DFT results

## Ca2Ti2SnO8 in C2/m, monoclinic, under uniaxial strain of +1.5% in the [001] direction
r2SCAN results
hole mass (harmonic mean over directions): 2.583 m_e
energy relative to the unstrained cell: 1.768 meV/atom
uniaxial stress, positive in tension: 2.950 GPa

## C22H18O2 in P-1, triclinic
PBEsol+D3(BJ) results
remark: doubtful
hole mass (harmonic mean over directions): 4.194 m_e

## C14H16Cl2N2O6 in P-1, at 8 GPa
r2SCAN+D3(BJ) results
remark: doubtful
hole mass (harmonic mean over directions): 3.826 m_e

## CsZnAlP2 in C2/m, monoclinic
r2SCAN results
remark: doubtful
hole mass (harmonic mean over directions): 0.912 m_e